DFT results

HSE06 gives Rb2Ag2Ni(CN)4 (space group C2/m) a computed minimum direct band gap of 0.86 eV.